First-principles data

- B2 TiCo (110) (Pm3̄m), 6.3 Å thick film: r2SCAN (remark: doubtful) net magnetic moment 0.10 μB per atom
- rhombohedral CrBr₃, ultrathin sheet, 2 ML: PBE net magnetic moment 0.75 μB per atom
- CuVOTe (P4/nmm), (100) surface, 3.6 Å film: PBEsol net magnetic moment 0.50 μB per atom
- rhombohedral Bi₂AlRuO₆ (R3̄): PBE net magnetic moment 0.10 μB per atom
- orthorhombic TiRuO₄ (010) (Cmmm), 13.3 Å thick film: r2SCAN net magnetic moment 0.33 μB per atom
- orthorhombic PtNi₃ (Cmmm): LDA (VWN) (remark: doubtful) net magnetic moment 0.55 μB per atom [measured: Ni0.75Pt0.25 (alloy): saturation moment per atom = 0.44 μB]
- orthorhombic Fe₃Co (010) (Cmmm), 8.1 Å thick film: PBE net magnetic moment 2.41 μB per atom
- monoclinic Fe₃Ni₂ (110) (C2/m), 7.5 Å thick film: PBE net magnetic moment 1.91 μB per atom